First-principles data

r²SCAN run on amorphous InGaZnO4 of low density (5.24 g/cm³), Zn atom (bonded to 4 O; 3.49 Å from the defect) at an O vacancy (charge 0; the missing O was bonded to 1 In, 1 Ga and 1 Zn; nearest metals In at 1.4 Å, Ga at 1.4 Å, Zn at 2.6 Å, Zn at 3.4 Å and Zn at 3.5 Å) (remark: such values missed their lab check; a learned potential made the glass) finished: ⁶⁷Zn quadrupolar coupling constant C_Q = -22.2 MHz, EFG asymmetry parameter η = 0.50